First-principles data

compound	space group	case	method	remark	result
anion-doped polar o-HfO2 with 3.12% of the anion sites occupied by N and 1.56% of the O sites vacant as charge compensation	-	Hf32O61N2 cell, single-domain (001) film at -2% equibiaxial strain, index 1 for the long axis and 3 for the direction of polarization with respect to fluorite	PBEsol	not checked against measurements	piezoelectric constant d33,f of a clamped film (along its normal) -1.15 pm/V
alpha-aluminum oxide	-	F substituting for O neighboring Mg substituting for Al, spin-1/2 center with charge -1 and roughly C1 symmetry	PBEsol on HSE06 geometries	this charge is never the stable one	net spin on all the Al atoms 0.43 electrons; net spin on all the F atoms 0.14 electrons; net spin on all the Mg atoms 0.05 electrons; net spin on all the O atoms 0.38 electrons
wurtzite GaN	P63mc	As on N's site next to Ca on Ga's site, charge +2, spin 1/2, about C1 symmetry, nucleus: As with 1 N at 1.88 Å and 2 Ga at 2.36 to 2.38 Å, part of the defect and with the most spin	PBEsol on HSE06 geometries	-	quadrupole coupling eQVzz/h of ⁷⁵As -198 MHz; net spin on the atom (in its Voronoi cell) 0.356 electrons
SiHI2 adsorbed on Si-terminated IrSi(011) (axes b < a < c) precovered with 4.4 PF3 per nm²	-	1.57 nm² cell	rev-vdW-DF2	an adsorbed state may be short-lived	shortest bond from adsorbate I to surface Ir 2.81 Å; shortest bond from adsorbate Si to surface Si 2.41 Å; longest I-Si bond length within the adsorbate 2.56 Å; Si-H bond length within the adsorbate 1.48 Å
magnesium aluminate spinel	-	Sb substituting for Al, Δμi = 0 for all elements, relative to the elemental phases	HSE06	not checked against measurements	formation energy with Fermi level at valence band top (charge -4) 34.02 eV
amorphous InGaZnO_x (In/Ga/Zn molar ratio 3/1/1)	-	O atom (bonded to 4 In at 2.10 to 2.19 Å), pristine, quenched model 5	LAK on r2SCAN geometries	such values missed their lab check; a learned potential made the glass	quadrupole coupling C_Q of ¹⁷O -1.26 MHz
aqueous H⁺ dissociation ([Ag(C2H4NO2)(H2O)3] = [Ag(C2H4NO2)(OH)]⁻ + 2 H2O + H⁺)	-	ligand, in any protonation state: glycinate	ωB97M-V/C-PCM//B3LYP-D4 with no outer waters and a literature proton hydration energy	the same calculation in ωB97M-V/SMD missed its lab check	pKa at 25 °C 11.9
N(CH3)2 transfer from adsorbed Al(CH2CHCH2)(N(CH3)2) to the Al-terminated Ni2Al3(10-11) surface (leaving adsorbed Al(CH2CHCH2))	-	-	r2SCAN+rVV10//rev-vdW-DF2	the same calculation in rev-vdW-DF2 missed its lab check	activation barrier from the adsorbed reactant 0.86 eV